First-principles data

Q: What does r2SCAN+rVV10 give for a top La atom (originally bonded to 9 F) carrying 3 CH3 (the surface has 3 F fewer) on LaF3(0001) surface (in-plane supercell area: 1.33 nm2)?
A: The Bader charge of the La atom is 2.24 e, the total Bader charge of the ligands is -1.98 e, the outward displacement of the La atom is 0.05 Å, the length of the La atom's shortest bond to the surface is 2.39 Å and the number of the La atom's remaining bonds to the surface is 6.

Q: What does r2SCAN+rVV10 give for a top La atom (originally bonded to 8 Cl) carrying 1 I (the surface has 1 Cl fewer) on LaCl3(10-10) (1.96 nm² cell)?
A: The Bader charge of the La atom is 2.11 e, the outward displacement of the La atom is 0.01 Å, the length of the La atom's shortest bond to the surface is 2.87 Å and the number of the La atom's remaining bonds to the surface is 7.